Q: What does HSE06-D3(BJ)//r2SCAN+rVV10 give for the reaction O-SiH2(NEt2)* + H → O-SiH(NEt2)* + H2 (hydrogen abstraction by a radical; following O-H* + SiH2(NEt2)2 → O-SiH2(NEt2)* + HNEt2; the grafted Si is bonded to one O of the surface) on α-cristobalite SiO2(101) with single silanols (one OH per surface Si) at 4.9 per nm² (A = 1.63 nm² per surface cell) (remark: not checked against measurements)?
A: The adsorption energy of the reactant before it reacts (negative values mean binding) is -0.02 eV, the reaction energy from separated reactants to separated products is -0.50 eV, the pre-desorption reaction energy, from separated reactants to adsorbed products is -0.57 eV and the energy of desorption of the gaseous product is 0.07 eV.

Task: estimate the RPBE//r2SCAN+rVV10 result for the reaction SiH2Cl2(g) → SiHCl2* + H* (dissociative adsorption) at the two atoms of the upper terrace's last dimer (bare Si and bare Si) on otherwise H-covered Si(001)-2×1 with rebonded SB steps (4.73 nm² cell) (remark: not checked against measurements).
Answer: adsorption energy of the reactant before it reacts (negative values mean binding) 0.21 eV and overall reaction energy, from the separated reactants to the product -1.77 eV

Task: estimate the HSE06-D3(BJ)//r2SCAN+rVV10 result for the reaction SiH2Cl2(g) → SiHCl2* + H* (dissociative adsorption) at two neighbouring rebonded atoms at a step's foot (bare Ge and bare Ge) on H-covered Si(001)-(2×1) with rebonded SB step edges, apart from the reacting sites (A = 4.73 nm² per surface cell) (remark: not checked against measurements).
Answer: adsorption energy of the reactant before it reacts (negative values mean binding) -0.50 eV and overall reaction energy, from the separated reactants to the product -2.34 eV